| Crystal | Space group | Method | Result |
|---|---|---|---|
| HfSiTe4 | Cmc2_1, #36 | HSE06 | theoretical smallest valence-to-conduction band separation at the same k-point 0.80 eV |
| calcium magnesium sulfide (CaMgS2) | R-3m, #166 | r2SCAN+rVV10 | bulk modulus K 71 GPa |